Simulation summary

| Crystal | Space group | Case | Method | Mean distance to the nearest neighbour [Å] | Distance between the film's outermost nuclei [Å] | Shortest distance between two atoms [Å] |
|---|---|---|---|---|---|---|
| barium palladium oxide BaPdO$_{3}$ | C2/m, no. 12 | (010) slab, t$_{film}$ = 5.6 Å | HSE | 2.105 | 4.855 | 1.958 |